Simulation summary

According to PBEsol ΔSCF on r2SCAN+rVV10 geometries, a C atom (in C4H12N2Ti; bonded to 3 H and N; C-N 1.46 Å; one of 3 alike) of the adsorbed product of the step Ti(NMe2)3* → Ti(NMe2)2* + NMe2* (earlier: Ti(NMe2)4 dissociates at its bond to NMe2) on bare Mo(110) (coverage 0.89 per nm²) (remark: not checked against measurements; the product may have lower forms) has a core-level C 1s binding-energy shift (relative to C bonded to 3 H and N in gaseous Ti(NMe2)4, a mean over 8 such atoms, after adding the adsorbate-free surface's work function) of -0.61 eV. According to scalar-relativistic PBE0, an isolated pair of neutral Hf and Hg atoms (lowest electronic state found, head-on collision, by centre-of-mass energy) (remark: not checked against measurements; lacks spin-orbit coupling, which matters here) has a distance of closest approach (at 1 eV) of 2.325 Å, a distance of closest approach (at 3 eV) of 2.118 Å, a distance of closest approach (at 10 eV) of 1.837 Å, a distance of closest approach (at 30 eV) of 1.553 Å, a distance of closest approach (at 100 eV) of 1.256 Å and a distance of closest approach (at 300 eV) of 1.010 Å. According to HSE06 hybrid DFT, the Hf<sub>Al</sub>-Vac<sub>Al</sub> complex in theta-Al<sub>2</sub>O<sub>3</sub> (charge -1, spin 1/2, on the Al site with 4 O at a mean 1.77 Å and the Al site with 6 O at a mean 1.93 Å, about Cs symmetry, nucleus: Al with 6 O at 1.84 to 1.97 Å, part of the defect, 3.48 Å from the atom with the most spin) (remark: the isotropic part lacks core polarization) has an isotropic ²⁷Al hyperfine coupling a of -0.32 MHz and an axial ²⁷Al hyperfine coupling b (A∥ = a + 2b) of 0.46 MHz. At the HSE06 on r2SCAN geometries level, an O atom (bonded to 1 In and 2 Ga; 2.44 Å from the defect) at an O vacancy holding one H (charge +1; as H on metal; the missing O was bonded to 2 Ga and 1 Zn; nearest metals Ga at 1.7 Å, Ga at 2.2 Å, Zn at 2.7 Å, Ga at 2.9 Å and Ga at 3.5 Å) in amorphous In-Ga-Zn oxide (In:Ga:Zn = 1:4:1) (remark: such values missed their lab check; a learned potential made the glass) shows a quadrupole coupling C_Q of ¹⁷O of 5.06 MHz. According to HSE06 hybrid DFT, the Ga<sub>Si</sub>-Li<sub>i</sub> complex in alpha-quartz SiO<sub>2</sub> (charge +1, spin 1/2, about C1 symmetry, nucleus: Ga with 4 O at 1.74 to 1.93 Å and 1 Li at 2.63 Å, part of the defect, 1.93 Å from the atom with the most spin) (remark: HSE06, which gave the structure, may spread the hole too far; the isotropic part lacks core polarization) has an isotropic ⁶⁹Ga hyperfine coupling a of -60.3 MHz and an axial ⁶⁹Ga hyperfine coupling b (A∥ = a + 2b) of -1.25 MHz. At the PBEsol on HSE06 geometries level, the Y<sub>Al</sub>-Zr<sub>Al</sub> complex in w-AlN (charge -1, spin 1, about Cs symmetry, nucleus: Al with 4 N at 1.83 to 1.90 Å, 3.2 Å from the atom with the most spin, mean of 2 alike) (remark: sensitive to the k-mesh) shows a net spin on the atom (in its Voronoi cell) of 0.016 electrons. At the ωB97M-V//r2SCAN+rVV10 level, Ta(NMe2)5 adsorbed on amorphous HfO2 with 6.7 F per nm² (associative (non-dissociative) adsorption at 0.84 nm⁻²) (remark: not checked against measurements; one small patch, and a learned potential made the glass; the surface is metastable, as it has a lower form; a bond of the surface opens) shows an adsorption energy (negative if bound) of -1.96 eV. At the PBEsol on HSE06 geometries level, the B<sub>Si</sub>-Ga<sub>Si</sub> complex in 4H-SiC (4H structure, defect charge -1, electron spin 1/2, pair of hexagonal Si lattice sites, roughly C1 symmetry) shows a net spin on all the B atoms of 0.01 electrons, a net spin on all the C atoms of 0.86 electrons, a net spin on all the Ga atoms of 0.05 electrons and a net spin on all the Si atoms of 0.07 electrons.